DFT results

When C on Si's site with added F near the interface of nitrided SiO2 on the polar faces of 4H-SiC (5.8 Å into the 4H-SiC from interface 1, the Si face, (0001), of 4H-SiC against nitrided SiO2) is calculated with HSE06 (remark: one site in one model; this method missed its lab check), the C-13 isotropic hyperfine constant (A_iso) on the maximum-spin atom, charge state 0 is 95.9 MHz.